Q: What does r2SCAN+rVV10 give for Hf₅Sn₄ (No. 193)?
A: The width of the hyperbolic range of photon energy is 0.00 eV, the chroma C* is 5, the lightness L* is 76, the redness a* is 1, the yellowness b* is 4 and the least plasma energy over polarisations is 2.54 eV.

Task: estimate the r2SCAN+rVV10 result for In₂SnBi₂ (No. 12).
Answer: width of the hyperbolic range of photon energy 0.00 eV, chroma C* 1, lightness L* 88.8, redness a* 0.00, yellowness b* 1 and least plasma energy over polarisations 8.28 eV

Task: estimate the r2SCAN meta-GGA result for DyZn₅ (No. 191).
Answer: width of the hyperbolic range of photon energy 0.00 eV, chroma C* 1, lightness L* 78.6, redness a* -1, yellowness b* 1 and least plasma energy over polarisations 5.07 eV

Task: estimate the r2SCAN meta-GGA result for Ti₂MoPd (No. 123).
Answer: width of the hyperbolic range of photon energy 0.00 eV, chroma C* 7, lightness L* 83.3, redness a* -3, yellowness b* 7 and least plasma energy over polarisations 3.68 eV

Task: estimate the r2SCAN+rVV10 result for Ag₂TeS₂ (No. 12).
Answer: width of the hyperbolic range of photon energy 0.00 eV, chroma C* 4, lightness L* 69.4, redness a* -1, yellowness b* -3 and least plasma energy over polarisations 1.83 eV

Q: What does r2SCAN meta-GGA give for HfAl4C4 (P-3m1)?
A: The width of the hyperbolic range of photon energy is 0.33 eV, the chroma C* is 17, the lightness L* is 62, the redness a* is 4, the yellowness b* is 17 and the least plasma energy over polarisations is 0.39 eV.

Q: What does r2SCAN+rVV10 give for Ti₂Zn₃Al₃ (No. 47)?
A: The width of the hyperbolic range of photon energy is 0.00 eV, the chroma C* is 4, the lightness L* is 77, the redness a* is -2, the yellowness b* is 4 and the least plasma energy over polarisations is 4.70 eV.

Q: What does r2SCAN meta-GGA give for ordered RhSn₀.₅Si₀.₅ (No. 59)?
A: The width of the hyperbolic range of photon energy is 0.00 eV, the chroma C* is 5, the lightness L* is 76, the redness a* is -2, the yellowness b* is 5 and the least plasma energy over polarisations is 4.20 eV.